According to r2SCAN, Sc$_5$Ru$_6$Sn (P-3m1, no. 164) has a formation energy of -0.55 eV/atom. At the r2SCAN+rVV10 level, AcH$_2$I (P-3m1, no. 164) shows a D$_{calc}$ of 6.41 g/cc, a formation energy with respect to competing phases of -6 meV atom⁻¹ and a cohesive energy E$_c$ of 3.60 eV/atom. At the HSE06 level, SrLaMgTaO$_6$ (Pc, no. 7) shows a calculated band-gap energy of 5.83 eV. At the r2SCAN+rVV10 level, CuHg$_{24}$Cd$_7$Se$_{32}$ (Cm, no. 8) shows a magnetic moment per atom of 0.00 μB/atom. At the r2SCAN+U level, perovskite SmTiO$_3$ shows a formation energy of -3.57 eV/atom. At the r2SCAN level, Ga27As25N2 (P1) shows a volume per atom of 21.7 A^3/atom. At the r2SCAN level, Ba$_8$Ti$_3$Nb$_4$O$_{24}$ (P-3m1, no. 164) shows a D$_{calc}$ of 6.19 g/cc, a formation energy with respect to competing phases of 8 meV atom⁻¹ and a cohesive energy E$_c$ of 6.46 eV/atom. According to r2SCAN, Cu$_2$HgGeTe$_2$S$_2$ (Fmm2, no. 42) has a magnetic moment per atom of 0.00 μB/atom. At the r2SCAN level, the Sc$_4$SiTe$_3$(10-1) surface (P2/c, no. 13) shows an E$_{vac}$ − E$_F$ of 3.53 eV. At the HSE06, as a correction to r2SCAN level, the (001) face of strontium monoaluminate (SrAl$_2$O$_4$) (C2, no. 5) (remark: from the mean of two faces 1.6 eV apart) shows a depth of the HSE06 conduction band minimum below the vacuum level of 1.67 eV and an ionisation potential at the HSE06 level of 7.57 eV. At the r2SCAN+U level, ScGa$_8$V$_7$O$_{24}$ (P-3m1, no. 164) (remark: the magnetic order is undecided) shows a magnetic moment per atom of 0.35 μB/atom. At the r2SCAN+rVV10 level, Hg$_2$ZnTeS$_2$ (Cmc2$_1$, no. 36) shows a calculated minimum direct band gap of 0.49 eV. According to r2SCAN+rVV10, AgBiBr$_4$ (P2/m, no. 10) has an elastic shear modulus of 7 GPa and a Young's modulus E of 19 GPa. According to r2SCAN, the N interstitial in monoclinic Nb$_6$C$_5$ has an interstitial nitrogen binding energy of 0.97 eV, an effective volume of one added nitrogen atom of -0.1 Å³ and a difference in total cell magnetic moment (with minus without one interstitial N atom) of 0.00 Bohr magnetons. At the r2SCAN level, the ThHg$_3$(10-10) surface (P6$_3$/mmc, no. 194) shows a r2SCAN E$_{ads}$(NH$_3$, molecular) of -0.84 eV. At the r2SCAN level, silver(I) tellurite (Ag$_2$TeO$_3$) (P2$_1$/c, no. 14) shows a calculated band-gap energy of 2.04 eV. In experiments on CuAlO2 (delafossite, R-3m), the density is 5.06 g/cm³. According to r2SCAN, 2H delafossite copper aluminum dioxide has a D$_{calc}$ of 5.15 g/cc, a formation energy with respect to competing phases of -28 meV atom⁻¹ and a cohesive energy E$_c$ of 5.58 eV/atom. According to r2SCAN, ordered Mg$_{0.5}$Zn$_{0.5}$S (P-4m2, no. 115) has an electronic part of the relative permittivity at the r²SCAN level of 4.54. At the r2SCAN level, Li$_3$LaPt$_2$ (C2/m, no. 12) shows an elastic shear modulus of 18 GPa and a Young's modulus E of 49 GPa. According to RPA on RPBE's orbitals, for r2SCAN+rVV10's lowest face, Sc$_4$Al$_2$O (I4/mmm, no. 139) has a surface energy γ (RPA) of 0.91 J/m2. According to r2SCAN, Mg$_{15}$PdHf$_8$O$_{32}$ (P1, no. 1) has a volume per atom of 12.8 A^3/atom. At the r2SCAN level, the Nb$_5$Ge$_3$C(21-32) surface (P6$_3$/mcm, no. 193) shows an E$_{vac}$ − E$_F$ of 4.16 eV. According to r2SCAN+D4, HgZn$_7$P$_8$Se$_8$S$_{16}$ (C2, no. 5) has a compression modulus of 31 GPa. According to r2SCAN, a neutral vacant Ba site in LaIrSi-type BaPtAs (barium-rich environment) has a defect formation energy of 3.10 eV.